Q: What does RPBE//rev-vdW-DF2 give for adsorbed CH₂CH₂OH on Mo(110) with preadsorbed Br at 5.3 atoms/nm² (supercell area of 1.12 nm²) (remark: the same calculation in rev-vdW-DF2 missed its lab check on clean surfaces; the layer rearranges into a higher form than its reference, and a lower one may exist)?
A: The formation energy relative to CH₄(g), H₂O(g) and H₂(g) is 2.95 eV and the shift in adsorption energy vs. the clean surface (positive if weaker) is 0.76 eV.

Q: What does rev-vdW-DF2 give for BO adsorbed on Si-terminated PtSi(011) (axes b < a < c) (remark: this method missed its lab check)?
A: The formation energy relative to BH₃(g), H₂O(g) and H₂(g) is -1.76 eV.